DFT results

formula; space group; system; theory; remark; result
interstitial N at the Si-terminated CoSi2(111)/Ru(0001) coincidence interface; -; A = 0.86 nm² per solute, coincidence lattice of 7:13 surface meshes, azimuthal rotation 5.2°, Ru strained by 2% and 2%; DFT-r2SCAN; "not checked against measurements; an idealized interface, with no sites tried inside the Ru; it has slipped into the other material's first layer"; segregation energy from its most stable form, which pushes one Co off its site into an interstice, in bulk CoSi2 (negative if bound) (most stable site) -0.62 eV
Mn at the bcc Mo Σ5(001) twist boundary; -; occupying Mo lattice sites, 1.01 solutes per nm²; r2SCAN + Landauer transport; "this method missed its lab check on pure metals' clean boundaries; what a magnetic solute adds depends strongly on the functional; the functionals differ on the solute's moment; may not be converged"; "specific resistance added to the clean boundary's 0.010 fΩ m²; specific resistance 1.13 fΩ m²; mean electron reflection probability 58.3 %; Landauer conductance per area 0.5156 ×10¹⁵ S/m²"
(0001)-oriented GaN whose top Ga sites are 75% OH-covered and otherwise H2O-covered; -; etch step *Ga + *OH + HF(g) + NH3(g) → *Ga-F + H2O(g) + NH3(g) (HF turning OH into H2O, with NH3 as the proton's relay), A = 1.05 nm² per surface cell; rev-vdW-DF2//r2SCAN+rVV10; "not checked against measurements; a barrierless path may exist; a higher saddle may lie on the way; the polar slab has an unscreened field; the saddle covers only a later part of the step; the saddle covers only part of the step; the saddle may be that of another motion; the surface is metastable, as it has a lower form"; reverse barrier (from an intermediate) 0.39 eV
reaction ScCp2Cl* + SiH3* → ScCp2* + SiH3Cl* on Sc/Si-terminated ScSi(010) (axes c < a < b); -; -; optB88-vdW//rev-vdW-DF2; the same calculation in rev-vdW-DF2 missed its lab check; activation barrier from the separately adsorbed reactants 1.63 eV
rock-salt MgO with 8 Cd for Mg in 16 formula units; -; one quasi-random cell, stress-free, space group P1, pseudocubic axes a ≤ b ≤ c, single domain at 0 K and fixed strain; r2SCAN+rVV10 with PBEsol's Born charges and ε∞; "this method missed its lab check; r2SCAN+rVV10 misses the rise in permittivity seen in real (Be,Mg)O films"; "mean static permittivity 24.0; static permittivity along a 21.7; static permittivity along b 22.7; static permittivity along c 27.7"
Rh(111) (clean surface); -; "surface Rh atom (bonded to 9 Rh, and to 2 C of the adsorbate; 0.2 Å above the adsorbate-free surface's top heavy atom) beside the adsorbed product of the step Cu(acac)2 → Cu(acac)* + acac*, θ = 1.01 nm⁻²"; r2SCAN ΔSCF on r2SCAN+rVV10 geometries; "its lab check passed, but had no case like this; the product may have lower forms"; "core-level Rh 3d5/2 binding energy (from the Fermi level, calibrated to one measured line) 307.08 eV; core-level Rh 3d5/2 binding-energy shift (relative to the substrate's own line) -0.14 eV; initial-state part of the Rh 3d5/2 shift (relative to the substrate's own line) -0.40 eV; final-state (screening) part of the Rh 3d5/2 shift (relative to the substrate's own line) 0.26 eV"
GaMe3 adsorbed on bare 4H-SiC(11-20); -; molecular adsorbate, areal density 0.93 nm⁻²; r2SCAN+rVV10; "partly dissociated, with a bond stretched by over 18%; at best metastable, as a reacted form is lower in r2SCAN+rVV10"; "shortest bond from adsorbate C to surface Si 1.90 Å; shortest bond from adsorbate Ga to surface C 1.92 Å; largest change in Ga-C bond length on adsorption 0.505 Å; largest change in C-H bond length on adsorption 0.016 Å"
one Xe atom on isolated single-layer graphene with a 6-atom vacancy of one ring; -; physisorbed; r2SCAN+rVV10; -; "size of the largest atomic moment that opposes the main one (in its PAW sphere) 0.58 μB; size of the largest atomic moment (in its PAW sphere) 0.58 μB"
Ag(111) (clean surface); -; "C atom (in C2H5; bonded to 3 H and C) of the adsorbed product of the step ZnEt2 → ZnEt* + Et*, θ = 0.87 nm⁻²"; r2SCAN on r2SCAN+rVV10 geometries; the product may have lower forms; "Bader charge of C (ground state) -0.01 e; Bader charge of C (with the core hole, counting its charge) -1.12 e; adsorbate's gain of Bader electrons with the core hole (which overstates the charge transfer) 0.56"
amorphous In-Zn-O with In:Zn = 2:1; -; "O atom (bonded to 3 In and 1 Zn; to 4 In without the defect; 3.33 Å from the defect) at an O vacancy holding one H (charge -1; as H on metal; the missing O was bonded to 3 In; nearest metals In at 1.9 Å, In at 2.0 Å, In at 2.7 Å, Zn at 3.0 Å and Zn at 3.1 Å)"; DFT-r2SCAN; "such values missed their lab check; a learned potential made the glass; it may ionize in a larger cell; metals trap two of the electrons, and in HSE06 such forms are almost never as stable as charge +1"; "quadrupole coupling C_Q of ¹⁷O 2.83 MHz; field-gradient asymmetry η 0.56"
H-containing amorphous SiBCN (8 at.% H, simulated as Si28B24N54C8H10); -; reaction B-C + CH3OH → B-OCH3 + H-C of one molecule with one B-C bond, at one representative 1.6 Å B–C bond, attacked B coordinated by 2 N and 1 C, leaving C by 2 B and 2 Si at 92°, 118° and 121° to that bond; r2SCAN+rVV10; "the glass is a bond-switching model; this glass's gap and easiest reactions may be those of defects"; "zero-point correction to the transition-state energy (relative to the free gas and the empty glass) -0.01 eV; zero-point correction to the reaction energy (from the free gas and the empty glass) 0.16 eV"
lutetium monosilicide; Cmcm, #63; Lu_i, interstitial void site, not a split interstitial, lowest-energy configuration found; r2SCAN + dilute-defect thermodynamics with r2SCAN vibrations; not checked against measurements; "log10 of the equilibrium concentration per lattice site at 400 °C (stoichiometric crystal) -47.6; log10 of the equilibrium concentration per lattice site at 400 °C (0.2 at.% excess Lu) -34.8; log10 of the equilibrium concentration per lattice site at 400 °C (0.2 at.% excess Si) -56.1"